Within DFT (r2SCAN), Zr3SiO8 (P-43m) (+1.2% uniaxial strain along [110]) is found to have an effective mass of electrons of 2.94 m₀.
Within DFT (LDA), PbGeTi2O6 (P4/mmm) (at 10 GPa) (remark: doubtful) is found to have an effective mass of electrons of 0.59 m₀.
AlGaIn2Lu2N6 (Pm, monoclinic) was studied in DFT-PBE, where its effective mass of electrons equals 0.16 m₀.
CsRbSnBr2Cl4 (I-4m2) (+1.5% shear strain between [100] and [001]) was studied in DFT-PBE (remark: doubtful: the differences between the cells may be largely numerical noise or rounding), where its effective mass of electrons equals 0.54 m₀.
Al2InN4Y (I-4m2, tetragonal) was studied in DFT-PBEsol, where its effective mass of electrons equals 0.16 m₀.
Within DFT-PBEsol, Bi2CaMg2 (P-3m1, trigonal) (+3% uniaxial strain along [0001]) is found to have an effective mass of electrons of 0.04 m₀.
Within DFT-PBE, Mg3N2O8 (P2_1/c, monoclinic) (-1% uniaxial strain along [001]) is found to have an effective mass of electrons of 0.51 m₀.
Mg3Al2N4 (C2/c) (+3% biaxial strain in the (100) plane, other dimensions held) was studied in DFT-PBE, where its effective mass of electrons equals 0.24 m₀.
Within PBE+D3, Cd2SSe (R3m) is found to have an effective mass of electrons of 0.08 m₀.
Within r2SCAN+D3(BJ), AlAs2Ga2P (I-4m2, tetragonal) (-2.4% biaxial strain in the (100) plane) is found to have an effective mass of electrons of 0.35 m₀.
Within DFT-PBE, CMgN2 (R-3m, rhombohedral) is found to have an effective mass of electrons of 0.95 m₀.
Sr3Ti2SnO9 (P4/mmm) was studied in DFT-PBE, where its effective mass of electrons equals 0.64 m₀.
Within GFN1-xTB (tight binding), GeSi2N4 (Cc) is found to have an effective mass of electrons of 0.70 m₀.
Within LAK, F4PbSr (P4/nmm, tetragonal) is found to have an effective mass of electrons of 0.64 m₀.
Within DFT (LDA), La2O7TiZr (Cmc2_1, orthorhombic) is found to have an effective mass of electrons of 1.88 m₀.
Al4MgO8Zn (F-43m, cubic) was studied in DFT-PBEsol, where its effective mass of electrons equals 0.36 m₀.